At the ωB97M-V//r²SCAN+rVV10 level, the reaction Mg* + 2 HCl(g) + 2 THF(g) → Mg vacancy holding 2 H + MgCl2(THF)2(g) at a top Mg atom (originally bonded to 5 O) on bare MgO(100) surface (surface area of 1.41 nm² per cell) (remark: not checked against measurements) shows an overall reaction energy, normalised to the number of atoms removed of -1.39 eV.
At the DFT-r2SCAN level, substoichiometric polar Pca2_1 Hf0.5Zr0.5O2 with uncompensated oxygen vacancies occupying 3.12% of the O sublattice (film orientation (111), biaxial strain +2%, one Hf16Zr16O62 SQS, switching path: uniform, via tetragonal) (remark: not checked against measurements; the tetragonal structure is distorted) shows a ferroelectric switching barrier of 50.5 meV per formula unit, an energy offset of the reversed-polarization state from the starting state, without dopant migration of -3.6 meV per formula unit and a P_s = ΔP/2 along the c axis of 47.8 μC/cm2.
At the RPBE + Boltzmann transport level, Lu2Ni2In in Cmmm, no. 65 (axes labelled so that a is shorter than b) (remark: the same calculation in r2SCAN missed its lab check) shows a ρ_ph along the a axis at 295 K of 11.2 uOhm cm, an electrical resistivity due to phonon scattering at 295 K, current along b of 31.8 uOhm cm, an electrical resistivity due to phonon scattering at 295 K, current along c of 13.2 uOhm cm and a direction-averaged phonon-limited resistivity at 295 K of 15.3 uOhm cm.
According to LC-ωPBE-D3(BJ)/SMD//B3LYP-D4, Si-O bond breaking by H2F3⁻ (aqueous, SiO_xN_y cluster model Si(NH2)3-OSiH3) (with 3 extra explicit water molecules and 1 M etchant, via an associative route) (remark: this method missed its lab check; probably overstates the barrier, as another protonated group would leave first) has a ΔG‡ at 25 °C (maximum rise in G from the reactants or any prior on- or off-path minimum) of 89.6 kJ mol⁻¹ and a log10 k (Eyring, per bond, k in s⁻¹, 25 °C, 1 M etchant) of -2.9.
At the ωB97M-V/C-PCM//B3LYP-D4 level, the aqueous-phase Si-C oxidation of Si(OH)F2-CH2SiH3 (cluster model of either SiC or SiCO) by H2O2 with F⁻ ion (+3 explicit H2O, [etchant] = 1 mol/L, preassociated, alternative to the lowest path, stepwise oxidation) (remark: this method missed its lab check; probably too high, as this functional overestimates saddles with a long O-O bond) shows a largest free energy barrier at 25 °C measured from the reactants or any preceding minimum of 126.7 kJ mol⁻¹.
At the r²SCAN+rVV10 level, the band of the umbrella of GeH3 bonded to Ge (one mode per cell) at the reacting site after the step Ge2H6(g) → Ge2H5* + H* (at two bonded surface atoms (bare Si and bare Si)) on Si(110) covered with hydrogen except at the reacting site (in-plane cell area of 1.3 nm²) (remark: the product may have lower forms) shows a harmonic frequency of 783 cm-1 and a harmonic frequency of the deuterated isotopologue (D replacing H) of 562 cm-1.
At the DFT-r2SCAN level, an O atom (neighbours Ga at 1.82 Å (which has 3 O), Ga at 1.87 Å (4 O), Ga at 1.91 Å (5 O); 3.06 Å from the defect) at an O vacancy holding one H (charge 0; as H on metal; the missing O was bonded to 1 In and 2 Ga; nearest metals Ga at 1.8 Å, Ga at 2.2 Å, In at 2.2 Å, Ga at 2.9 Å and Ga at 3.3 Å) in amorphous In-Ga oxide (In:Ga = 1:5) (remark: not checked against measurements; a learned potential made the glass; it may ionize in a larger cell; this form is never the stable one in HSE06) shows a ¹⁷O isotropic hfcc of -58.1 MHz, a ¹⁷O HFC tensor principal value of least magnitude of -50.4 MHz, an intermediate-magnitude ¹⁷O A-tensor principal component of -50.7 MHz and a ¹⁷O hyperfine coupling A_zz (largest-magnitude principal value) of -73.1 MHz.
At the r²SCAN-D4/SMD//B3LYP-D4 level, cleavage of the B-N bond of the cluster B(NH2)(OH)-NHB(NH2)2 (BN model) by water with H3PO4 participating, in aqueous media (with 3 extra explicit water molecules and 1 M etchant, via an associative route) (remark: this method missed its lab check; probably overstates the barrier, as another protonated group would leave first) shows a largest free energy barrier at 25 °C measured from the reactants or any preceding minimum of 27.1 kJ mol⁻¹ and a log10 k (Eyring, per bond, k in s⁻¹, 25 °C, 1 M etchant) of 8.1.